formula & space group & theory & stiffness matrix element C11 [GPa] & stiffness matrix element C12 [GPa] & stiffness matrix element C13 [GPa] & stiffness matrix element C22 [GPa] & stiffness matrix element C23 [GPa] & stiffness matrix element C33 [GPa] \\
\hline
Ca5VN5 & Pbcm & r2SCAN meta-GGA & 193 & 49.8 & 67.1 & 194 & 58.4 & 171 \\